| Compound | Space group | Case | Theory | Magnitude of the volume change per added F atom [Å^3] |
|---|---|---|---|---|
| La5SbSe4 | I4/mmm | element: F | r²SCAN+rVV10 | 5.4 |